## NaCd [Pmmn], (010) surface, 7.8 Å film
LDA results
surface energy γ: 0.52 J/m²